Compound	Space group	System	Method	DOS within ~0.4 eV of E$_F$ [states/eV per atom]
AuCu$_4$	C2/m	neutral v$_{\mathrm{Au}}$, 30-atom supercell	EV93	0.296